First-principles data

lead zinc telluride (PbZnTe2) (P3m1) was studied in optB88-vdW, where its elastic constant C44 equals -4.76 GPa.
Within PBEsol, InGa4As5 (I-4m2) is found to have an elastic constant C44 of 48.78 GPa, a Poisson's ratio (Hill average) of 0.256, a Vickers hardness (empirical estimate) of 5.809 GPa, a longitudinal speed of sound in a polycrystal of 4.673 km/s, a transverse speed of sound in a polycrystal of 2.675 km/s and an elastic Debye temperature of 307.9 K.
Within SevenNet-l3i5 (machine-learned potential), the Fe-Ir-Ni compound FeIr2Ni (P4/mmm) (remark: not the ground state) is found to have an elastic constant C44 of 137.3 GPa, a Poisson's ratio (Hill average) of 0.334, a longitudinal speed of sound in a polycrystal of 4.883 km/s, a transverse speed of sound in a polycrystal of 2.435 km/s and an elastic Debye temperature of 348.7 K.
Within PET-MAD-S 1.6 (machine-learned potential), sodium silver arsenide (NaAgAs) (P6_3/mmc) is found to have an elastic constant C44 of 20.09 GPa, a Poisson's ratio (Hill average) of 0.322, a longitudinal speed of sound in a polycrystal of 3.765 km/s, a transverse speed of sound in a polycrystal of 1.931 km/s and an elastic Debye temperature of 241.0 K.
Within MACE-MPA-0 (machine-learned potential), HgSeTeZn (R3m) is found to have an elastic constant C44 of 13.53 GPa, a Poisson's ratio (Hill average) of 0.331, a longitudinal speed of sound in a polycrystal of 3.077 km/s, a transverse speed of sound in a polycrystal of 1.546 km/s and an elastic Debye temperature of 165.7 K.
the Nb-Mo compound NbMo (Pm-3m) was studied in PET-MAD-S 1.6 (machine-learned potential), where its elastic constant C44 equals 46.93 GPa, its Poisson's ratio (Hill average) equals 0.322, its longitudinal speed of sound in a polycrystal equals 4.995 km/s, its transverse speed of sound in a polycrystal equals 2.559 km/s and its elastic Debye temperature equals 332.9 K. Measurements on Nb0.5Mo0.5 (alloy, bcc, Im-3m) find a Debye temperature of 380 K (calorimetric).
In3P2Sb (P3m1) was studied in revPBE+D3(BJ) (remark: doubtful), where its elastic constant C44 equals 21.47 GPa, its Poisson's ratio (Hill average) equals 0.326, its Vickers hardness (empirical estimate) equals 3.321 GPa, its longitudinal speed of sound in a polycrystal equals 4.080 km/s, its transverse speed of sound in a polycrystal equals 2.072 km/s and its elastic Debye temperature equals 226.3 K.
GeMgO3 (R32) was studied in MACE-MPA-0+D3(BJ) (machine-learned potential), where its elastic constant C44 equals 98.02 GPa, its Poisson's ratio (Hill average) equals 0.261, its longitudinal speed of sound in a polycrystal equals 7.872 km/s, its transverse speed of sound in a polycrystal equals 4.480 km/s and its elastic Debye temperature equals 692.8 K. Experiment gives GeMgO3 (ilmenite structure, R-3) a longitudinal speed of sound of 7.97 km/s (polycrystal) and a transverse speed of sound of 4.21 km/s (polycrystal).